Simulation summary

formula & space group & system & theory & remark & result \\
\hline
Ti$_3$W$_2$Zn & - & slab model of the (110) surface, thickness ≈ 9 Å, Hf substituted for the outermost Ti & PBEsol & - & work function 4.50 eV \\
CrFe2Rh & I4/mmm & (100) surface, 5.4 Å film & PBEsol & doubtful & density of states within about 0.2 eV of the Fermi level 1.191 states/eV per atom; spin polarisation near the Fermi level -36.15 %; largest spin moment on one atom 2.858 μB \\
ordered PtS$_{0.5}$Te$_{1.5}$ & - & 2D slab & r2SCAN & - & ionization energy 4.90 eV \\
AlGaHfMgO$_6$ & R3, No. 146 & - & WC & - & calculated band gap 4.61 eV \\